alpha-quartz silica, nearest-neighbor Ge_{Si}–C_{O} pair, charge state 0, C1 symmetry
functional: r²SCAN
length of the defect's C-Si bond: 1.799 Å
total spin magnetic moment: 2 μB

alpha-aluminum oxide, nearest-neighbor Si_{Al}–C_{O} pair, charge state -1, C1 symmetry
functional: RPBE at r2SCAN's lattice
length of the defect's C-Si bond: 1.724 Å